Simulation summary

| compound | space group | functional | remark | bulk modulus K [GPa] |
|---|---|---|---|---|
| Co3Ni8 | C2/m | GGA-PBEsol | - | 234 |
| orthorhombic PdLaMg2 | Cmcm | GGA-PBEsol | - | 58 |
| orthorhombic CoNi6Ru5 | Immm | PET-OMat-S (machine-learned potential) | - | 223 |
| tetragonal Al2AuTi | P4/mmm | EAM (force field) | doubtful: it relaxed to a cell whose proportions differ from the given one's by over 8% | 74 |